First-principles data

Formula & Space group & System & Method & Mean atomic volume [Å^3/atom] \\
\hline
GaLuO$_{3}$ & R3c, No. 161 & - & DFT (PBEsol) & 11.2 \\
Hg$_{3}$S$_{2}$Se & P3m1, No. 156 & at p = 2 GPa & DFT-LDA & 25.0 \\
Cd$_{2}$HfZrO$_{6}$ & Fm$\bar{3}$m, No. 225 & - & r2SCAN meta-GGA & 13.6 \\
CoTi & Pm$\bar{3}$m, No. 221 & - & DFT (PBE) & 13.1 \\
Co$_{6}$ZrSiGe$_{5}$ & P6mm, No. 183 & - & DFT (PBEsol) & 12.7 \\
YAgSb$_{2}$ & P4/nmm, No. 129 & - & SevenNet-l3i5 (machine-learned potential) & 24.8 \\
TaCo$_{4}$Ni$_{3}$Si$_{4}$ & Pm, No. 6 & - & PET-OMat-S (machine-learned potential) & 11.7 \\
Y2Al3BN6 & Cm & at 4.5 GPa & PET-OMat-S+D3(BJ) (machine-learned potential) & 11.7 \\